## Zn$_{4}$Pt$_{6}$MoNb [I4/mmm]
PET-MAD-S 1.6 (machine-learned potential) results
bulk modulus B: 181 GPa

## Ca$_{4}$SrO$_{5}$ [C2/m]
PBEsol+D3(BJ) results
remark: doubtful: it includes the strain energy of another functional's geometry
ΔH$_{f}$: -3.15 eV per atom

## GeSi$_{2}$C$_{2}$Sn [P3m1], under +3.6% shear between [1-100] and [11-20]
r2SCAN meta-GGA results
electron-phonon coupling constant λ: 0.320
electron mean free path at room temperature: 9.662 nm

## RbFeTe2 [C2/c]
HSE06 hybrid DFT results
computed bandgap: 1.48 eV

## rutile HfO$_{2}$, +1% (001) biaxial strain
r2SCAN meta-GGA results
lowest zone-center optical phonon frequency (negative if imaginary): 100.0 cm^-1
Tr(κ$_{L}$)/3 at room temperature: 25.82 W m-1 K-1
κ$_{L}$ (⊥ c, 300 K): 21.42 W m-1 K-1
c-axis lattice thermal conductivity at room temperature: 34.62 W m-1 K-1
average lattice thermal conductivity of the isotopically pure crystal at room temperature: 25.98 W m-1 K-1
measured: unstrained HfO2 (monoclinic, P21/c): thermal conductivity 1.14 W/(m K); unstrained HfO2 (phase not stated): thermal conductivity 1.14 W/(m K) (298 to 698 K), thermal conductivity 1.67 W/(m K) (311 K)

## Ti3Cu4 [I4/mmm], -0.5% uniaxial strain along [001]
HISS results
net magnetization: 0.09 μ_B/atom

## PbCs$_{2}$Br$_{2}$At$_{2}$ [I4/mmm], under 1.5 GPa pressure
HSE06 hybrid DFT results
volume: 45.7 Å³ per atom

## RhCaSi$_{3}$ [I4mm]
DFT-LDA results
N(E) within ~0.2 eV of E$_{F}$: 0.371 states/eV per atom